First-principles data

Within TASK, cubic As1 Mg6 P3 [Ia-3] is found to have a theoretical difference between the minimum direct gap and the fundamental gap with the TASK functional of 0.00 eV.

tetragonal Mg1 P2 Sn1 [P-4m2] was studied in TASK, where its theoretical difference between the minimum direct gap and the fundamental gap with the TASK functional equals 0.00 eV.

orthorhombic LiAlH4 (lithium aluminium hydride) [Cmmm] was studied in TASK, where its theoretical difference between the minimum direct gap and the fundamental gap with the TASK functional equals 1.45 eV.

triclinic As1 O5 Ta1 [P-1] was studied in TASK, where its theoretical difference between the minimum direct gap and the fundamental gap with the TASK functional equals 0.24 eV.

Within TASK, trigonal Li2 S2 Zn1 [P3m1] is found to have a theoretical difference between the minimum direct gap and the fundamental gap with the TASK functional of 0.00 eV.

Within TASK, cubic Ge1 Se6 Si4 [F-43m] is found to have a theoretical difference between the minimum direct gap and the fundamental gap with the TASK functional of 0.00 eV.

Within TASK, cubic Rb2 S3 Sn2 [I2_13] is found to have a theoretical difference between the minimum direct gap and the fundamental gap with the TASK functional of 0.02 eV.

LaAuO2 [P2/c] was studied in TASK, where its theoretical difference between the minimum direct gap and the fundamental gap with the TASK functional equals 0.00 eV.